compound	system	functional	remark	result
Al(CH3CH(CH2)CH3)2(CH2CHCH2) adsorbed on Al/Ir-terminated IrAl(110)	-	r2SCAN+rVV10//rev-vdW-DF2	the same calculation in rev-vdW-DF2 missed its lab check; a pose with a barely broken bond is lower; some starts fell apart, so it may be short-lived	adsorption energy (negative values indicate binding) -3.27 eV; formation energy, ΔE_form, using solid Al, CH4 gas and H2 gas as references 6.18 eV
gas-phase reaction HfI4 + H2S → HfI3(SH) + HI	-	ωB97M(2)//PBE0-D3(BJ)	not checked against measurements	molar enthalpy of reaction, Δ_rH_m, at 298 K 55.9 kJ mol⁻¹
SiCl2OC(CH3)(CHC(CH3)(O)) on the Si-terminated PtSi(011) surface (b < a < c)	-	RPBE//rev-vdW-DF2	the same calculation in rev-vdW-DF2 missed its lab check; some starts fell apart, so it may be short-lived	E_f vs. CH4(g), H2O(g), SiH4(g), HCl(g) and H2(g) 3.10 eV
amorphous Ga-Zn oxide (Ga:Zn = 1:5)	Zn atom (bonded to 4 O; 2.75 Å from the defect) at an O vacancy holding two H (charge +2; as one H on metal and a hydroxyl; the missing O was bonded to 4 Zn; nearest metals Zn at 2.1 Å, Zn at 2.2 Å, Zn at 2.3 Å, Zn at 2.8 Å and Zn at 3.7 Å)	HSE06 on r2SCAN geometries	such values missed their lab check; a learned potential made the glass	QCC C_Q for Zn-67 23.5 MHz
bare (001) surface of the monoclinic polymorph of HfO2	ordered monolayer of the thiol C18H38S (R-SH → RS* + H*, R = octadecyl, H* on a surface anion), packing density 3.79 molecules/nm², 1 per supercell	optB88-vdW on rev-vdW-DF2 geometries	not checked against measurements	reaction energy per molecule relative to the uncoated surface and gas-phase molecules (negative = favorable) -3.64 eV
amorphous In-Ga-Zn oxide (In:Ga:Zn = 1:1:4)	Zn atom (bonded to 4 O; 3.70 Å from the defect) at an O vacancy (charge 0; the missing O was bonded to 4 Zn; nearest metals Zn at 1.5 Å, Zn at 1.8 Å, Zn at 1.9 Å, Zn at 3.2 Å and Zn at 3.3 Å)	LAK on r2SCAN geometries	such values missed their lab check; a learned potential made the glass; the sign means little, as η is near 1	QCC C_Q for Zn-67 -14.0 MHz
amorphous SiO2 slab bearing 4.1 OH per square nanometer of surface	band of the symmetric C-H stretch of CH3 bonded to N (2 modes per cell) at the reacting site after the step O-H* + SiMe3(NMe2) → O-SiMe2(NMe2)* + CH4, simulation cell of 1.5 nm²	r2SCAN+rVV10	such values missed their lab check in r2SCAN+rVV10; one small patch, and a learned potential made the glass; noisy force constants; the product may have lower forms	harmonic band position averaged over modes with intensities as weights 2978 1/cm; Morse estimate of the anharmonic vibrational wave number 2848 1/cm; harmonic frequency ω of the deuterated analog (D for H) 2142 1/cm
Ge(100)-(2×1), with one H on each dimer atom	etch step (*Ge)2GeF2 + H2O(g) → (*Ge)GeF2(OH) + *GeH (H2O breaking the Ge-Ge back bond; once the site has reacted with 1 HF), 1.28 nm² cell	rev-vdW-DF2//r2SCAN+rVV10	r2SCAN+rVV10 missed its lab check on barriers	activation barrier relative to the adsorbed reactants 1.52 eV; saddle-point energy relative to the separated-reactant asymptote 1.18 eV; Ea (reverse) 0.89 eV; ΔE‡_overall (maximum of Ej − Ei with state j after state i) 1.52 eV